Simulation summary

At the vdW-DF3-opt1 level, the (0001) surface of Co₉WTa₂ in P3̄m1 (18.6 Å film) shows a density of states within about 0.2 eV of the Fermi level of 1.184 states/eV per atom.